Calculated properties

compound, system, theory, shortest distance from the molecule's O to the surface's Mo [Å], shortest distance from the molecule's Mo to the surface's Mo [Å], height of the precursor's Mo above the undisturbed layer's top heavy atom [Å], net Bader charge of the adsorbed molecule [e]
clean molybdenum (110) surface, "MoO2Cl2 adsorbed on a full inhibitor layer of chlorotrimethylsilane (bound by SiMe3Cl → SiC3H9* + Cl*; 2.0 per nm²), less one molecule per cell,, in-plane cell area 1.54 nm²", r²SCAN+rVV10, 2.09, 2.47, -1.5, -2.54